We ran r²SCAN on an O atom (bonded to 1 In and 3 Zn; 3.28 Å from the defect) at an O vacancy holding one H (charge +1; as H on metal; the missing O was bonded to 3 In and 1 Zn; nearest metals Zn at 1.8 Å, In at 2.1 Å, In at 2.4 Å, In at 2.5 Å and Ga at 3.6 Å) in InGaZnO₄ with an amorphous structure (remark: such values missed their lab check; a learned potential made the glass) and found that its ¹⁷O QCC (C_Q) is 3.19 MHz and its EFG asymmetry parameter η is 0.67.